{"formula": "cubic LiRh2P", "sg": "Fm-3m, cubic", "xc": "DFT-r2SCAN", "net moment [μB per atom]": 0.00}
{"formula": "anti-Ruddlesden-Popper Sr4Sb2O", "sg": "I4/mmm, tetragonal", "xc": "r2SCAN+rVV10", "volume [Å³ per atom]": 30.2}
{"formula": "rhombohedral CaLaH4F", "sg": "R3m, rhombohedral", "xc": "DFT-r2SCAN", "volume [Å³ per atom]": 12.2}
{"formula": "monoclinic Sr2HgUO6", "sg": "C2/m, monoclinic", "xc": "DFT-r2SCAN", "density [g/cm³]": 6.95, "cohesive energy [eV/atom]": 5.38}
{"formula": "cubic LaIrSi", "sg": "P213, cubic", "xc": "DFT-r2SCAN", "bulk modulus [GPa]": 118}
{"formula": "BaIrN", "sg": "P4/mmm", "xc": "PBE+D3", "volume [Å³ per atom]": 21.2}
{"formula": "hexagonal Th3Be2Si3H", "sg": "P-62m, hexagonal", "xc": "isotropic Eliashberg theory in PBEsol", "superconducting temperature by isotropic Eliashberg theory [K]": 0.0}
{"formula": "KTaW2O9", "sg": "P3m1", "xc": "DFT-r2SCAN", "remark": "without LO-TO splitting", "top optical phonon [cm⁻¹]": 1017}
{"formula": "hexagonal lithium arsenide (Li3As)", "sg": "P63/mmc, hexagonal", "xc": "DFT-r2SCAN", "mean mass of the heavier carrier [mₑ]": 0.94}
{"formula": "elpasolite K2NaScF6", "sg": "Fm-3m", "xc": "DFT-HSE06", "calculated band gap [eV]": 9.18}
{"formula": "tetragonal RbZn2AsTe", "sg": "I4mm, tetragonal", "xc": "DFT-r2SCAN", "electronic permittivity by r2SCAN": 7.09}
{"formula": "ThTc3C", "sg": "Pm-3m", "xc": "DFT-r2SCAN", "energy of formation [eV per atom]": -0.06}